At the RPBE//rev-vdW-DF2 level, HCOO adsorbed on a Ru(0001) slab already carrying 1.3 chd per nm² (1.59 nm² cell, chd: 1,3-cyclohexadiene) (remark: the same calculation in rev-vdW-DF2 missed its lab check on clean surfaces; the search may have missed a lower arrangement of the layer) shows an E_form (ref. H2O(g), CH4(g), H2(g)) of 1.63 eV. At the RPBE//rev-vdW-DF2 level, CH2CHCH adsorbed on Al/Cu-terminated η2-CuAl(001) (axes b < c < a) (remark: the same calculation in rev-vdW-DF2 missed its lab check) shows a formation energy w.r.t. CH4(g) + H2(g) of 3.52 eV. At the r2SCAN+rVV10//rev-vdW-DF2 level, OOH(ads) on Ir(111) (1.9 CH3C5H4/nm² preadsorbed) (1.61 nm² cell) (remark: the same calculation in rev-vdW-DF2 missed its lab check on clean surfaces; an adsorbed state may be short-lived) shows a formation energy w.r.t. H2O(g) + H2(g) of 3.01 eV. According to r2SCAN+rVV10//rev-vdW-DF2, Al(CH3CH(CH2)CH3)Cp adsorbed on Al/Ru-terminated RuAl(110) (remark: the same calculation in rev-vdW-DF2 missed its lab check; an adsorbate's ring lies on the surface, and has nearly left its metal; some starts fell apart, so it may be short-lived; the slab's lower magnetic state isn't used) has a formation energy relative to Al(s), CH4(g) and H2(g) of 6.32 eV.